Calculated properties

1. Pt2PdAl in Fmmm: HISS density of states within about 0.4 eV of the Fermi energy 0.368 states/eV per atom
2. hafnium tungsten titanium silicide HfW₂TiSi₄ in Pm, No. 6: AM05 density of states within about 0.4 eV of the Fermi energy 0.448 states/eV per atom